{"compound": "CaPtN", "space_group": "P4₂/mmc, #131", "system": "(110) in-plane biaxial strain of +4.5%, no out-of-plane cell relaxation", "method": "HSE06", "D(E) averaged from about 0.2 eV below to about 0.2 eV above E_F [states/eV per atom]": 0.267, "strain energy per atom [meV/atom]": 44.18, "mean in-plane stress (negative in compression) [GPa]": 8.477}
{"compound": "SrAg₂GaIn", "space_group": "Imm2, #44", "method": "PBEsol", "atomic volume [Å³ per atom]": 23}
{"compound": "titanium arsenide (TiAs)", "space_group": "P-6m2, #187", "system": "(0001) in-plane biaxial strain of -3%, no out-of-plane cell relaxation", "method": "PBEsol", "D(E) averaged from about 0.2 eV below to about 0.2 eV above E_F [states/eV per atom]": 0.847, "mean carrier speed at the Fermi energy [10⁵ m/s]": 2.599, "electron spin polarization in an energy window around E_F [%]": -24.57, "maximum atom-resolved spin moment [μ_B]": 0.453, "strain energy per atom [meV/atom]": 24.38, "mean in-plane stress (negative in compression) [GPa]": -7.928}
{"compound": "TiNbCN", "space_group": "Pmm2, #25", "method": "HSE06", "D(E) averaged from about 0.2 eV below to about 0.2 eV above E_F [states/eV per atom]": 0.457, "mean carrier speed at the Fermi energy [10⁵ m/s]": 3.601}
{"compound": "K₄H₃F", "space_group": "I4/mmm, #139", "system": "at 3 GPa", "method": "HSE06", "calculated E_gap [eV]": 4.8}
{"compound": "tetragonal cuprous mercuric iodide", "system": "under uniaxial strain of -1.5% in the [001] direction", "method": "LDA", "remark": "without LO-TO splitting", "top zone-centre optical mode [cm-1]": 160}
{"compound": "Mo3CP2", "space_group": "R32", "method": "PET-OMAD-S (machine-learned potential)", "transverse elastic wave velocity in the polycrystal [km/s]": 4.148, "Debye temperature Θ_D from the average sound velocity [K]": 587.6}
{"compound": "HfVB₄", "space_group": "Pmmm, #47", "system": "(1,1) superlattice", "method": "PET-OMat-S (machine-learned potential)", "atomic volume [Å³ per atom]": 9}